Simulation summary

At the r2SCAN level, Ni3Zn3Ge2 in Pmm2 (+1.12% shear, axes [001] and [010]) shows a mean nearest-neighbour (NN) spacing of 2.490 Å, a minimum first-shell distance around Ni of 2.451 Å and a longest Ni–neighbour distance in the first coordination sphere of 2.764 Å.